Simulation summary

At the MACE-MPA-0 (machine-learned potential) level, In3Ga2AlSb6 (Cm) (remark: without LO-TO splitting) shows a highest optical phonon frequency at Γ of 283 cm⁻¹.

According to PBEsol, SnTaBa2O6 (P4/mmm) (biaxial ε∥ = +1.2%, (100) plane) has a c of 8.531 Å, a ρ of 7.538 g/cm3, an average nearest-neighbor distance ⟨dNN⟩ of 2.215 Å, a minimum first-shell distance around Ba of 2.941 Å, a longest Ba–X distance (X = first-shell neighbor) of 3.018 Å and a (100) out-of-plane strain of -0.623 %.

At the PBE level, TmFe4Al8 (I4/mmm) shows a formation energy per atom of -0.43 eV per atom.

At the PBE level, PbAl2SrO6 (R32) shows a formation energy per atom of -2.28 eV per atom.

According to r²SCAN, Ga4NP3 (P-4m2) (+4.5% shear strain between [100] and [001]) (remark: without LO-TO splitting) has a highest optical phonon frequency at Γ of 484 cm⁻¹.

According to PBEsol, Zr3Si3N8 (R-3m) (in the unit cell of Ge3Si3N8) has a conduction-band effective mass of 0.42 m_e.

According to PBEsol, Li3TaAs2Cl2 (Fmm2) (at 3 GPa) has an average volume per atom of 16.8 A^3/atom.

According to PET-MAD-S 1.6 (machine-learned potential), LaKC2O6 (Cm) ((001) biaxial strain, ε∥ = +3%, ε⊥ = 0) has a strain energy per atom of 7.475 meV atom⁻¹ and an average in-plane stress (tensile positive) of 2.776 GPa.